HCl-covered tetragonal SrTiO3(001), SrO-terminated, at 2.5 HCl per nm², starting from the bare surface, cell area 1.21 nm² by r2SCAN+rVV10 (remark: from a provisional projection) => mean H-O ICOHP (added H bonded to 1 O) -9.33 eV, mean H-O bond order ICOBI (added H bonded to 1 O) 0.72
hydroxylated α-Al2O3(1-102), with 4.1 terminal OH and 4.1 bridging OH per nm², after adsorbing 0.8 HF per nm², 1.22 nm² cell by r2SCAN+rVV10 (remark: from a provisional projection; the starting surface has a lower form) => mean H-O ICOHP (added H bonded to 1 O) -8.60 eV, mean H-O bond order ICOBI (added H bonded to 1 O) 0.67
initially bare anatase TiO2(001), after adsorbing 0.8 HF per nm², 1.28 nm² cell by r2SCAN+rVV10 (remark: a rebuilt layer, which a real surface needn't reach; from a provisional projection; the starting surface has a lower form) => mean H-O ICOHP (added H bonded to 1 O) -9.41 eV, mean H-O bond order ICOBI (added H bonded to 1 O) 0.79